First-principles data

Crystal & Case & Method & Remark & Dissociation energy ΔE_diss (intact molecule → two hydroxyls) [eV] \\
\hline
one added water molecule (whole or as two hydroxyls) in amorphous InGaZnO4 (cooled at 3 K/ps) & at a site beside a void where it rests at charge 0 as two hydroxyls, with O bonded to Zn at 2.17 Å, In at 2.21 Å, Ga at 2.31 Å, and O bonded to Ga at 1.99 Å, In at 2.15 Å & HSE06 (relaxed in HSE06) & a learned potential made the glass; not checked against measurements, and a related check on crystals missed; one site in one model & -0.32 \\